Calculated properties

When PdMgTe (F-43m, cubic) is calculated with r2SCAN+rVV10, the formation energy is -0.73 eV per atom. When Fe2O3 (I4_1/amd, tetragonal) is calculated with r2SCAN+U, the density is 4.71 g cm⁻³ and the signed distance to the hull of all other phases (positive above) is 98 meV atom⁻¹. In experiments on Fe2O3 (hematite, R-3c), the density is 5.1 g/cm³ (natural mineral). When NiZnP (F-43m) is calculated with r2SCAN+rVV10, the density is 6.38 g cm⁻³, the E_coh is 3.58 eV per atom and the DOS(EF) is 0.502 per eV per atom. We ran r²SCAN on PdMn6Ta (Amm2, orthorhombic) and found that its cell volume per atom is 14.8 Å3/atom. We ran r2SCAN+rVV10 on GeMoO5 (P-1, triclinic) and found that its cell volume per atom is 10.3 Å3/atom. We ran r2SCAN+rVV10 on ZrAlScSe5 (P-1, triclinic) and found that its density is 4.50 g cm⁻³, its signed distance to the hull of all other phases (positive above) is 76 meV atom⁻¹ and its E_coh is 4.88 eV per atom. We ran HSE06 fit to orders on WMn3N4 (P-43m, cubic) (transition: Néel) and found that its HSE06 Weiss constant from a fit to ordered spin states is -2073 K. When ordered CuTe0.2S0.8 (Pm, monoclinic) is calculated with r²SCAN, the formation energy is -0.24 eV per atom.